Calculated properties

r2SCAN run on amorphous In-Ga-Zn-O (In:Ga:Zn = 2:1:3), Ga atom (bonded to 4 O; 3.99 Å from the defect) at an O vacancy holding two H (charge +2; as one H on metal and a hydroxyl; the missing O was bonded to 2 In and 2 Zn; nearest metals In at 2.1 Å, In at 2.2 Å, Zn at 2.6 Å, Zn at 3.1 Å and Zn at 3.2 Å) (remark: not checked against measurements; a learned potential made the glass; without the cell's charged background, about 0.2 eV higher per unit of positive charge; with the core hole its sign may differ) finished: initial-state Ga 1s core-level binding energy shift relative to the Ga average in the defect-free film = 0.28 eV, Ga 1s binding energy shift in the initial-state approximation, relative to the same atom without the defect = -0.02 eV
PBEsol on HSE06 geometries run on hafnon (hafnium silicate), defect pair of a missing O atom and a P substitutional on Si, q = 0, S = 1/2, approximate Cs symmetry (remark: this charge is never the stable one) finished: total hafnium spin population = 0.56 electrons, total oxygen spin population = 0.28 electrons, total phosphorus spin population = 0.14 electrons, total silicon spin population = 0.02 electrons
ωB97X-D3(BJ) run on gas-phase protolysis Ni(tmeda)Cl2 + H2O2 → Ni(tmeda)(OOH)Cl + HCl, tmeda: tetramethylethylenediamine finished: r(Ni–O) for the bond formed in the first product = 1.89 angstrom, Mayer's bond order for the new nickel-oxygen bond in the first-listed product = 0.84, Ni Hirshfeld charge (first product) = 0.27 e, H-Cl distance (new bond, second product) = 1.28 angstrom, Mayer bond index for the H-Cl bond formed in the second product = 0.99
r2SCAN run on amorphous Ga-Zn-O with Ga:Zn = 2:1, O atom (bonded to 3 Ga; 2.63 Å from the defect) at an O vacancy (charge +2; the missing O was bonded to 2 Ga and 1 Zn; nearest metals Ga at 2.0 Å, Ga at 2.4 Å, Zn at 2.9 Å, Ga at 3.0 Å and Zn at 3.7 Å) (remark: not checked against measurements; a learned potential made the glass; includes a lasting rearrangement of the glass; without the cell's charged background, about 0.2 eV higher per unit of positive charge; with the core hole its sign may differ) finished: initial-state O 1s core-level binding energy shift relative to the O average in the defect-free film = 0.28 eV, O 1s binding energy shift in the initial-state approximation, relative to the same atom without the defect = 0.29 eV
PBEsol run on amorphous InGaZnO4 with a surface OH density of 6.9 nm⁻², band of the Si-H stretch of SiH3 bonded to O (the 2nd highest in wavenumber of 3 such; one mode per cell) at the reacting site before the step O-SiH3* + H2O → O-SiH2(OH)* + H2 (earlier: SiH3(NiPr2) binds at O-H and loses NiPr2 as HNiPr2), in-plane cell area of 1.2 nm² (remark: not checked against measurements; one small patch, and a learned potential made the glass) finished: per-cell infrared absorption intensity for light polarized normal to the surface = 20 km/mol
r²SCAN on r²SCAN+rVV10 geometries run on wurtzite ZnO (0001) slab model (space group P63mc, 6 cation layers, no substrate), 2×2 in-plane supercell, A = 36 Å², 1 OH⁻ added to the positive termination and an equal number of H⁺ to the negative one (remark: not checked against measurements; unsure, as the film's gap is nearly or fully closed in r2SCAN+rVV10; includes the effect of the field from its faces' net charge) finished: surface excess energy per unit area relative to the parent crystal and gaseous H2O at 0 K, averaged over both sides = 1.052 J/m², excess energy over bulk wurtzite (space group P63mc) and isolated H2O at 0 K = 197.8 meV per cation
harmonic transition-state theory on rev-vdW-DF2 run on RhCl(CO)2(ads) → Rh(CO)2(ads) + Cl(ads) on Si-terminated RhSi(011), MnP structure with axes b < a < c, at an Rh precoverage of 20.2 nm⁻², in-plane cell area 1.58 nm² (remark: this method missed its lab check on clean surfaces' barriers; the surface itself rearranges; an adsorbed state may be short-lived; it may split as it lands; may be too fast, as any rise to the separated fragments isn't counted) finished: log10(k1/s⁻¹), forward step, T = 200 °C = 11.2, log10(k1/s⁻¹), forward step, T = 300 °C = 11.3, log10(k1/s⁻¹), forward step, T = 400 °C = 11.4
HSE06 on r²SCAN geometries run on amorphous Ga-Zn-O with Ga:Zn = 5:1, Ga atom (bonded to 5 O; 2.73 Å from the defect) at interstitial H (charge -1; as H on metal; nearest metals Ga at 1.6 Å, Ga at 2.7 Å, Ga at 3.2 Å, Ga at 3.2 Å and Zn at 3.4 Å) (remark: such values missed their lab check; a learned potential made the glass; usually not the lowest form at this charge; includes a lasting rearrangement of the glass) finished: NQCC C_Q for Ga-71 = -25.1 MHz
r2SCAN run on amorphous In-Ga-O with In:Ga = 1:2, In atom (bonded to 6 O and 1 H; to 6 O without the defect; 1.97 Å from the defect) at interstitial H (charge -1; as H on metal; nearest metals In at 1.8 Å, In at 2.0 Å, Ga at 2.7 Å, Ga at 2.9 Å and Ga at 3.0 Å) (remark: such values missed their lab check, which had only other elements; a learned potential made the glass; usually not the lowest form at this charge) finished: C_Q(¹¹⁵In) = 139 MHz, EFG tensor asymmetry = 0.25
HISS run on B_Si–H complex near the Si(001)/Si3N4 interface, in the silicon, 0.7 Å away from interface 1 (remark: one site in one model; includes a wider rearrangement of the stack; not checked against measurements) finished: ΔE_pass (molecular H2 reference, EF at Si midgap, negative if exothermic) = -0.80 eV
PBEsol ΔSCF on r²SCAN+rVV10 geometries run on adsorbate-free CoSi2(111) cut to expose an intact Si-Co-Si sandwich layer, surface Co atom (bonded to 7 Si, and to P of the adsorbate; 0.2 Å below the adsorbate-free surface's top heavy atom) beside intact adsorbed PCl3, at a coverage of 0.91/nm² (remark: its lab check passed, but had no case like this; at best metastable, as a reacted form is lower) finished: ΔEB(Co 2p3/2) relative to the substrate line = 0.17 eV
PBEsol (partly with r²SCAN force constants) + T-matrix and Boltzmann transport run on zinc-blende InAs in F-43m, Cd on In's site, charge -1, no free-carrier scattering, 1e20 defects/cm³ (remark: the same calculation in r2SCAN missed its lab check on dopants that give free carriers; the host's gap nearly or wholly closes in this functional) finished: LTC at 300 K with the defect modelled solely by its mass difference ΔM = 20.8 W/m-K
HSE06 on r²SCAN geometries run on amorphous In-Ga-Zn-O (In:Ga:Zn = 5:1:6), O atom (neighbours In at 2.03 Å (which has 5 O), In at 2.06 Å (5 O), In at 2.10 Å (5 O); 2.82 Å from the defect) at an O vacancy holding one H (charge +1; as H on metal; the missing O was bonded to 3 In; nearest metals In at 2.1 Å, In at 2.3 Å, In at 2.5 Å, Zn at 3.4 Å and In at 3.5 Å) (remark: such values missed their lab check; a learned potential made the glass) finished: ¹⁷O quadrupolar coupling constant C_Q = 6.17 MHz, EFG tensor asymmetry = 0.35
r2SCAN run on GaAs in F-43m, ordered alloy with Si on 1 of 8 Ga sites, neutral Ga7SiAs8 cell of symmetry F-43m, in shear on (111) along [11-2], other stresses relaxed (remark: on a k-mesh that may miss the band edges) finished: theoretical energy gap between the highest occupied and lowest unoccupied states at 17.5% shear strain (vanishing if the guest species supplies carriers) = 0.00 eV, theoretical energy gap between the highest occupied and lowest unoccupied states at 21% shear strain (vanishing if the guest species supplies carriers) = 0.00 eV, theoretical energy gap between the highest occupied and lowest unoccupied states at 24.5% shear strain (vanishing if the guest species supplies carriers) = 0.00 eV, theoretical energy gap between the highest occupied and lowest unoccupied states at 28% shear strain (vanishing if the guest species supplies carriers) = 0.00 eV, theoretical energy gap between the highest occupied and lowest unoccupied states at 31.5% shear strain (vanishing if the guest species supplies carriers) = 0.00 eV, theoretical energy gap between the highest occupied and lowest unoccupied states at 35% shear strain (vanishing if the guest species supplies carriers) = 0.00 eV
r2SCAN run on iridium in Fm-3m, cubic, cleavage through a sheet of Cd on Ir sites in the (111) plane, Γ_Cd = 3.91 nm⁻² (1 per 4 primitive 2D cells), cell charge q = 0, cleaved between atomic planes spaced by 2.22 Å finished: energy per unit area to pull the two halves far apart without relaxation = 4.635 J/m²
r²SCAN on r²SCAN+rVV10 geometries run on TiN(111) covered by 2/3 ML O + 1/3 ML OH, both on the N sites that continue the bulk lattice, surface O atom (bonded to 3 Ti, and to Zn of the adsorbate; 0.1 Å below the adsorbate-free surface's top heavy atom; one of 3 alike) beside the adsorbed product of the step O-H* + ZnEt2 → O-ZnEt* + C2H6, at a coverage of 1.08/nm² (remark: an idealized termination; the product may have lower forms) finished: Bader atomic charge q(O) in the electronic ground state = -1.27 e, O Bader charge (core-hole state, incl. hole charge) = -0.83 e, initial-state O 1s CLS range over like atoms (max − min) = 0.16 eV